Simulation summary

zinc-blende InP (No. 216), vacancy-Si pair (V_{P}–Si_{In}), charge 0, Cs symmetry, local vibrational mode: the 2nd highest of 6 / r²SCAN / share of the mode's kinetic energy (on the defect's Si) 0.37 / share of the mode's kinetic energy (on a P 2.38 Å from the defect's Si) 0.20 / share of the mode's kinetic energy (on a P 2.36 Å from the defect's Si, the higher in share of 2 such) 0.18 / share of the mode's kinetic energy (on a P 2.36 Å from the defect's Si, the lower in share of 2 such) 0.17 / angle of the motion from a ⟨100⟩ direction (for the defect's Si) 20 degrees
rock-salt MgO, Ga-B pair (Ga_{Mg}–B_{Mg}), charge +2, Cs symmetry, local vibrational mode: the 4th highest of 4 / r²SCAN / share of the mode's kinetic energy (on the defect's B) 0.57 / share of the mode's kinetic energy (on an O 1.41 Å from the defect's B, the highest in share of 3 such) 0.08 / share of the mode's kinetic energy (on an O 1.41 Å from the defect's B, the 2nd highest in share of 3 such) 0.08 / share of the mode's kinetic energy (on an O 1.41 Å from the defect's B, the 3rd highest in share of 3 such) 0.08 / angle of the motion from a ⟨111⟩ direction (for the defect's B) 0 degrees
wurtzite GaN (No. 186), Na substituting for Ga, charge -1, Cs but nearly C3v symmetry, local vibrational mode: the 5th highest of 8, in a phonon gap / r²SCAN / share of the mode's kinetic energy (on an N 2.19 Å from the defect's Na, the higher in share of 2 such) 0.40 / share of the mode's kinetic energy (on an N 2.19 Å from the defect's Na, the lower in share of 2 such) 0.26 / share of the mode's kinetic energy (on the defect's Na) 0.19